DFT results

wurtzite Al₀.₇₅Sc₀.₂₅N with 8.33% Ga on the cation sublattice, (0001) film at -1% biaxial strain, one quasi-random Al32Sc12Ga4N48 cell / LDA (remark: not checked against measurements) / longitudinal sound speed along c at open circuit 9.06 km/s
wurtzite ZnO doped with Si (2.08% of cation sites), charge-compensated by cation vacancies (2.08% of cation sites), stress-free, one quasi-random Zn46SiO48 cell / LDA (remark: not checked against measurements) / longitudinal sound speed along c at open circuit 6.43 km/s